Calculated properties

radium nickel oxide RaNiO3 (space group P6_3/mmc, No. 194), temperature: 300 / DFT-HSE06 / lattice thermal conductivity in its best direction at 300 K by the Boltzmann equation in HSE06: 58.85 W/(m K) / mean lattice thermal conductivity with one isotope of each element at 300 K by the Boltzmann equation in HSE06: 22.63 W/(m K) / share of the heat-carrying phonons' scattering that is by four-phonon collisions at 300 K by the Boltzmann equation in HSE06: 13.6 % / free path beyond which half of the heat is carried at 300 K by the Boltzmann equation in HSE06: 37.3 nm / lattice thermal conductivity along a at 300 K by the Boltzmann equation in HSE06: 1.75 W/(m K) / lattice thermal conductivity along b at 300 K by the Boltzmann equation in HSE06: 1.75 W/(m K)
AgNiCoO4 (space group P2/m), temperature: 300 / DFT-HSE06 / lattice thermal conductivity in its best direction at 300 K by the Boltzmann equation in HSE06: 74.51 W/(m K) / mean lattice thermal conductivity with one isotope of each element at 300 K by the Boltzmann equation in HSE06: 56.25 W/(m K) / share of the heat-carrying phonons' scattering that is by four-phonon collisions at 300 K by the Boltzmann equation in HSE06: 15.0 % / free path beyond which half of the heat is carried at 300 K by the Boltzmann equation in HSE06: 52.3 nm / lattice thermal conductivity along a at 300 K by the Boltzmann equation in HSE06: 66.49 W/(m K) / lattice thermal conductivity along b at 300 K by the Boltzmann equation in HSE06: 74.51 W/(m K)
Ca2Ga2TeO8 (space group C2/m, No. 12), temperature: 300 / DFT-HSE06 / lattice thermal conductivity in its best direction at 300 K by the Boltzmann equation in HSE06: 6.71 W/(m K) / mean lattice thermal conductivity with one isotope of each element at 300 K by the Boltzmann equation in HSE06: 6.04 W/(m K) / share of the heat-carrying phonons' scattering that is by four-phonon collisions at 300 K by the Boltzmann equation in HSE06: 4.9 % / free path beyond which half of the heat is carried at 300 K by the Boltzmann equation in HSE06: 32.0 nm / lattice thermal conductivity along a at 300 K by the Boltzmann equation in HSE06: 6.49 W/(m K) / lattice thermal conductivity along b at 300 K by the Boltzmann equation in HSE06: 6.71 W/(m K)
PbCoSiO4 (space group P6_3, No. 173), temperature: 300 / DFT-HSE06 (remark: without scattering by spins) / lattice thermal conductivity in its best direction at 300 K by the Boltzmann equation in HSE06: 1.06 W/(m K) / mean lattice thermal conductivity with one isotope of each element at 300 K by the Boltzmann equation in HSE06: 1.05 W/(m K) / lattice thermal conductivity along a at 300 K by the Boltzmann equation in HSE06: 1.03 W/(m K) / lattice thermal conductivity along b at 300 K by the Boltzmann equation in HSE06: 1.03 W/(m K) / lattice thermal conductivity along c at 300 K by the Boltzmann equation in HSE06: 1.06 W/(m K)
AuSbS2 (space group C2/c, No. 15), temperature: 300 / DFT-HSE06 / lattice thermal conductivity in its best direction at 300 K by the Boltzmann equation in HSE06: 1.07 W/(m K) / mean lattice thermal conductivity with one isotope of each element at 300 K by the Boltzmann equation in HSE06: 0.66 W/(m K) / share of the heat-carrying phonons' scattering that is by four-phonon collisions at 300 K by the Boltzmann equation in HSE06: 18.0 % / free path beyond which half of the heat is carried at 300 K by the Boltzmann equation in HSE06: 8.5 nm / lattice thermal conductivity along a at 300 K by the Boltzmann equation in HSE06: 0.78 W/(m K) / lattice thermal conductivity along b at 300 K by the Boltzmann equation in HSE06: 0.49 W/(m K)
nickel oxide Ni5O8 (space group R-3m, No. 166), temperature: 300 / DFT-HSE06 (remark: without scattering by spins) / lattice thermal conductivity in its best direction at 300 K by the Boltzmann equation in HSE06: 37.57 W/(m K) / mean lattice thermal conductivity with one isotope of each element at 300 K by the Boltzmann equation in HSE06: 30.07 W/(m K) / lattice thermal conductivity along a at 300 K by the Boltzmann equation in HSE06: 37.57 W/(m K) / lattice thermal conductivity along b at 300 K by the Boltzmann equation in HSE06: 37.57 W/(m K) / lattice thermal conductivity along c at 300 K by the Boltzmann equation in HSE06: 11.95 W/(m K)
rutile GeO2 (space group P4_2/mnm, No. 136) / DFT-HSE06 / lattice thermal conductivity in its best direction at 300 K by the Boltzmann equation in HSE06: 62.82 W/(m K)
Be2GeSiN4 (space group I-4), temperature: 300 / DFT-HSE06 / lattice thermal conductivity in its best direction at 300 K by the Boltzmann equation in HSE06: 113.39 W/(m K) / mean lattice thermal conductivity with one isotope of each element at 300 K by the Boltzmann equation in HSE06: 117.63 W/(m K) / share of the heat-carrying phonons' scattering that is by four-phonon collisions at 300 K by the Boltzmann equation in HSE06: 1.2 % / free path beyond which half of the heat is carried at 300 K by the Boltzmann equation in HSE06: 262.0 nm / lattice thermal conductivity along a at 300 K by the Boltzmann equation in HSE06: 94.39 W/(m K) / lattice thermal conductivity along b at 300 K by the Boltzmann equation in HSE06: 94.39 W/(m K)
chromium rhodium oxide CrRh3O6 (space group R3, No. 146), temperature: 300 / DFT-HSE06 (remark: without scattering by spins) / lattice thermal conductivity in its best direction at 300 K by the Boltzmann equation in HSE06: 69.13 W/(m K) / mean lattice thermal conductivity with one isotope of each element at 300 K by the Boltzmann equation in HSE06: 64.94 W/(m K) / lattice thermal conductivity along a at 300 K by the Boltzmann equation in HSE06: 62.57 W/(m K) / lattice thermal conductivity along b at 300 K by the Boltzmann equation in HSE06: 62.57 W/(m K) / lattice thermal conductivity along c at 300 K by the Boltzmann equation in HSE06: 69.13 W/(m K)
aluminum nitride AlN (space group F-43m, No. 216), temperature: 300, grain: 20 / DFT-HSE06 / lattice thermal conductivity in its best direction at 300 K by the Boltzmann equation in HSE06: 313.58 W/(m K) / mean lattice thermal conductivity with one isotope of each element at 300 K by the Boltzmann equation in HSE06: 313.90 W/(m K) / share of the heat-carrying phonons' scattering that is by four-phonon collisions at 300 K by the Boltzmann equation in HSE06: 2.0 % / free path beyond which half of the heat is carried at 300 K by the Boltzmann equation in HSE06: 168.3 nm / lattice thermal conductivity along a at 300 K by the Boltzmann equation in HSE06: 313.58 W/(m K) / lattice thermal conductivity along b at 300 K by the Boltzmann equation in HSE06: 313.58 W/(m K); vs measured: AlN (wurtzite, P63mc): thermal conductivity = 2.85 W/(cm K), or 285 W/(m K) (300 K, highest measured value)